DFT results

MgO(100) covered by GaSb(110) by r2SCAN+rVV10 => work of separation 0.273 J/m², shortest distance across 3.26 Å, interface dipole 0.104 eV
KCl(100)/K2PdCl4(001) heterointerface by r2SCAN+rVV10 with HSE06 band edges => valence offset (film less substrate) -0.851 eV, conduction offset (film less substrate) 2.69 eV